Formula	Symmetry	Method	K0 [GPa]
SiPN3	Cc	PBE	138
SnNb2Ta	Ama2	PBE	168